Calculated properties

Q: What does r2SCAN+rVV10 on a learned potential's paths give for arsenic hopping between interstitial positions in BaAuAs in P6_3/mmc, No. 194 (path: the easiest)?
A: The migration barrier is 0.36 eV.

Q: What does hybrid DFT (HSE06) give for S on O's site next to interstitial Cu in monoclinic HfO2 in P21/c (remark: a level of S_O–Cu_i may be missing)?
A: The transition level above valence band (+4/+2) is 1.51 eV, the transition level below conduction band (+4/+2) is 4.18 eV, the transition level above valence band (+2/+1) is 2.12 eV, the transition level below conduction band (+2/+1) is 3.57 eV, the transition level above valence band (+1/-1) is 4.76 eV and the transition level below conduction band (+1/-1) is 0.93 eV.

Q: What does hybrid DFT (HSE06) give for an interstitial carbon atom (C_i) in 2H-WSe2?
A: The transition level above valence band (0/-1) is 0.87 eV, the transition level below conduction band (0/-1) is 0.65 eV, the transition level above valence band (-1/-2) is 1.24 eV and the transition level below conduction band (-1/-2) is 0.28 eV.

Task: estimate the r2SCAN with HSE06 band edges result for a silicon atom occupying an arsenic lattice site (SiAs) in Ca5Ga2As6 in Pbam, No. 55 (lattice site 4h, frac. coords 0.02 0.41 0.5, in the growth limit where the defect forms most readily) (remark: further charges may be stable).
Answer: formation energy with Fermi level in mid gap 0.97 eV

Task: estimate the hybrid DFT (HSE06) result for Si on Al's site next to Zr on Al's site in wurtzite AlN in P63mc.
Answer: transition level above valence band (+2/+1) 3.90 eV, transition level below conduction band (+2/+1) 1.70 eV, transition level above valence band (+1/0) 4.72 eV and transition level below conduction band (+1/0) 0.88 eV

Task: estimate the r2SCAN+U result for the (001) surface of BaMn2O3 in Immm (ending in Mn over O, from the bulk band edges).
Answer: ionization potential 3.76 eV

Q: What does DFT (r2SCAN) give for Hf2Al(101) in I4/mcm, No. 140 (top layer Hf, then Al)?
A: The surface energy is 1.97 J/m2.

Q: What does r2SCAN+U give for a configurationally random alloy of LaTi0.75Cr0.25O3 in Pnma, No. 62?
A: The mean nearest neighbour distances (Ti–O) is 2.04 Å and the mean nearest neighbour distances (Cr–O) is 2.00 Å.

Q: What does r2SCAN+rVV10 on a learned potential's paths give for oxygen vacancy hopping in Bi3O2S3 in I4/mmm, No. 139 (ion charge: -2, path: the easiest)?
A: The migration barrier is 0.40 eV.

Q: What does r2SCAN+rVV10 give for In2SiS3(100) in P-1, No. 2 (top layer In, then S, from the bulk band edges)?
A: The electron affinity is 3.46 eV.

Q: What does DFT (r2SCAN) give for a configurationally random alloy of CuIn0.875B0.125S2 in I-42d, No. 122?
A: The formation energy is -0.59 eV/atom.

Q: What does r2SCAN with HSE06 band edges give for a missing tellurium atom (VTe) in BaZnTe2O7 in Ama2, No. 40 (Wyckoff site 4b, x = 0.25, y = 0.43, z = 0.25) (remark: further charges may be stable)?
A: The zero phonon line (electron capture at charge +1) is 1.94 eV, the relaxation energy (electron capture at charge +1) is 1.07 eV, the mean phonon energy (electron capture at charge +1) is 78 meV, the classical barrier to nonradiative capture (electron capture at charge +1) is 0.17 eV, the emission peak if radiative (electron capture at charge +1) is 0.87 eV and the emission width at 300 K (electron capture at charge +1) is 0.72 eV.